RPBE gives a (20-1)-oriented surface of Nd4SmTbTa2N8 (No. 5) a RPBE-calculated hydrogen adsorption energy ΔE_H* of -0.43 eV, a RPBE-calculated oxygen adsorption energy ΔE_O* of -1.27 eV and a RPBE adsorption energy difference E_ads(H) − E_ads(O) of 0.84 eV.
r2SCAN gives Ta4ReSb11O32 (No. 1) (spin polarisation off) a computed band-gap energy of 0.21 eV.
the study of a magnetic slab (r2SCAN) gives ordered CoSe0.375S1.625 (No. 6) a computed band gap of the semiconducting spin channel at the surface of 0.59 eV.
PBEsol predicts that the (110) surface of MoSi2-type Au2Al (I4/mmm) has a WF of 4.83 eV.